First-principles data

Calculations on a Si atom (bonded to 3 Si at 2.34 to 2.40 Å; 3.5 Å from the defect's centre; 7.6 Å into the Si from the interface) at a Si vacancy (charge -2; 7.7 Å into the Si from the interface) in a stack of SiO2/Si(001) interface at a compressive biaxial strain of 1.5% with r2SCAN ΔSCF on HSE06 geometries (remark: atoms' shifts narrowly missed their lab check; one small model of the interface; the frozen core made Si's shifts 12% too large in test molecules) yield a core-level Si 2p binding-energy shift (relative to the same atom without the defect) of -1.05 eV.